We ran PBEsol on the band of the O-H stretch of weakly hydrogen-bonded OH bonded to Si (the higher in wavenumber of 2 such; 2 modes per cell) at the reacting site before the step O-H* + Hf(OEt)4 → O-Hf(OEt)3* + EtOH on α-cristobalite SiO2(101) surface with 4.9 single silanol groups per nm² (cell covering 1.6 square nanometres) (remark: such values missed their lab check in r2SCAN+rVV10) and found that its harmonic wavenumber (intensity-weighted mean) is 3588 cm-1.
We ran rev-vdW-DF2 on the band of the antisymmetric Mo-O stretch of O bonded to Hf and Mo (one mode per cell) at the reacting site after the step O-MoO2Cl* + H2O → O-MoO2(OH)* + HCl (earlier: MoO2Cl2 binds at O-H and loses Cl as HCl) on hydroxylated (-111) surface of monoclinic HfO2 with 2.3 terminal OH/nm² and 2.3 bridging OH/nm² (cell covering 1.3 square nanometres) (remark: such values missed their lab check in r2SCAN+rVV10; the product may have lower forms) and found that its harmonic wavenumber is 775 cm-1.